Compound  Symmetry  Theory  RI  Birefringence
lithium hexafluorotantalate (LiTaF₆)  Fm3̄m  PBEsol, of the electrons alone  1.431  0.000
Tl3GaF6  Fm-3m  r2SCAN, of the electrons alone, at long wavelengths  1.780  0.000